r²SCAN run on W3Cr2 (P4/mmm, tetragonal) finished: CIELAB lightness L* = 80, redness (a*) = 0.00, color parameter b* = -1, C* value in CIELAB color space = 1
r2SCAN+rVV10 run on Ba4SiTeI2 (P2/m, monoclinic) finished: CIELAB lightness L* = 53, redness (a*) = 1, color parameter b* = 3, C* value in CIELAB color space = 3
r²SCAN run on Y2Ga (I4/mcm, tetragonal) finished: CIELAB lightness L* = 68, redness (a*) = 3, color parameter b* = 2, C* value in CIELAB color space = 3
r²SCAN run on YAgSi (Pnma) finished: CIELAB lightness L* = 78, redness (a*) = -3, color parameter b* = 7, C* value in CIELAB color space = 8
r²SCAN run on CaAg5Ga7 (Imm2, orthorhombic) finished: CIELAB lightness L* = 88, redness (a*) = 0.00, color parameter b* = 2, C* value in CIELAB color space = 2
r²SCAN run on Nb12PdGa3 (Pmmm, orthorhombic) finished: CIELAB lightness L* = 83, redness (a*) = 1, color parameter b* = 5, C* value in CIELAB color space = 5
r²SCAN run on Tm5Ru2 (C2/c, monoclinic) finished: CIELAB lightness L* = 78, redness (a*) = 0.00, color parameter b* = -1, C* value in CIELAB color space = 1
r²SCAN run on La4PtZn3 (P4/mmm, tetragonal) finished: CIELAB lightness L* = 82, redness (a*) = -4, color parameter b* = 2, C* value in CIELAB color space = 5
r²SCAN run on Y3Mg3RhCu2 (P-62m, hexagonal) finished: CIELAB lightness L* = 80, redness (a*) = 4, color parameter b* = 9, C* value in CIELAB color space = 10
r²SCAN run on Sr2LaZn2 (P4/mbm, tetragonal) finished: CIELAB lightness L* = 83, redness (a*) = -1, color parameter b* = 10, C* value in CIELAB color space = 10
r²SCAN run on Hf3TcRu2 (P4/mmm) finished: CIELAB lightness L* = 76, redness (a*) = 2, color parameter b* = 1, C* value in CIELAB color space = 2
r²SCAN run on Y2Ir2Cu (C2/c, monoclinic) finished: CIELAB lightness L* = 77, redness (a*) = 0.00, color parameter b* = 2, C* value in CIELAB color space = 2
r²SCAN run on Sc8C3NS4 (R-3m) finished: CIELAB lightness L* = 66, redness (a*) = -1, color parameter b* = 2, C* value in CIELAB color space = 3
r²SCAN run on CaLa5Al3 (P63/mcm) finished: CIELAB lightness L* = 82, redness (a*) = 1, color parameter b* = 0.00, C* value in CIELAB color space = 1
r²SCAN run on YScGeSe (R3m, rhombohedral) finished: CIELAB lightness L* = 67, redness (a*) = 4, color parameter b* = 1, C* value in CIELAB color space = 4
r²SCAN run on Sc3PSe2 (C2/m, monoclinic) finished: CIELAB lightness L* = 51, redness (a*) = 4, color parameter b* = -9, C* value in CIELAB color space = 10
r²SCAN run on Zr6CuSe2 (P-62m, hexagonal) finished: CIELAB lightness L* = 79, redness (a*) = -1, color parameter b* = 3, C* value in CIELAB color space = 3
r²SCAN run on CaLaAgSi3 (Fmmm, orthorhombic) finished: CIELAB lightness L* = 73, redness (a*) = -4, color parameter b* = 3, C* value in CIELAB color space = 5
r²SCAN run on In3Ga8Sn (P3m1) finished: CIELAB lightness L* = 97, redness (a*) = 0.00, color parameter b* = 0.00, C* value in CIELAB color space = 0.00
r²SCAN run on ScMgAgSn (Pmmm, orthorhombic) finished: CIELAB lightness L* = 76, redness (a*) = 0.00, color parameter b* = 1, C* value in CIELAB color space = 1
r²SCAN run on SrAu4Sb (F-43m, cubic) finished: CIELAB lightness L* = 76, redness (a*) = 7, color parameter b* = -6, C* value in CIELAB color space = 9
r²SCAN run on UPd2Si2 (I4/mmm) finished: CIELAB lightness L* = 75, redness (a*) = 5, color parameter b* = 4, C* value in CIELAB color space = 6
r²SCAN run on BaCu3Ge2 (C2/m, monoclinic) finished: CIELAB lightness L* = 76, redness (a*) = 1, color parameter b* = 6, C* value in CIELAB color space = 6
r2SCAN+rVV10 run on BaIn3Bi (I4mm, tetragonal) finished: CIELAB lightness L* = 82, redness (a*) = 1, color parameter b* = 1, C* value in CIELAB color space = 2
r²SCAN run on Hf4TlInC2 (P-6m2, hexagonal) finished: CIELAB lightness L* = 77, redness (a*) = 0.00, color parameter b* = 3, C* value in CIELAB color space = 3
r²SCAN run on TaWAl2 (Pm) finished: CIELAB lightness L* = 78, redness (a*) = -1, color parameter b* = 3, C* value in CIELAB color space = 3
r²SCAN run on W2CuAl5 (P4/mmm, tetragonal) finished: CIELAB lightness L* = 76, redness (a*) = 1, color parameter b* = -5, C* value in CIELAB color space = 5
r²SCAN run on LaAm3N4 (Cmmm, orthorhombic) finished: CIELAB lightness L* = 61, redness (a*) = 1, color parameter b* = -3, C* value in CIELAB color space = 3
r²SCAN run on Zr4Al (I4/m, tetragonal) finished: CIELAB lightness L* = 81, redness (a*) = -1, color parameter b* = 1, C* value in CIELAB color space = 1
r²SCAN run on TiZn3 (P63/mmc, hexagonal) finished: CIELAB lightness L* = 74, redness (a*) = 0.00, color parameter b* = 1, C* value in CIELAB color space = 1
r²SCAN run on CuSbTe (P213, cubic) finished: CIELAB lightness L* = 82, redness (a*) = -2, color parameter b* = -4, C* value in CIELAB color space = 4
r²SCAN run on Y6GeAs3S2 (C2/m, monoclinic) finished: CIELAB lightness L* = 62, redness (a*) = 0.00, color parameter b* = -2, C* value in CIELAB color space = 2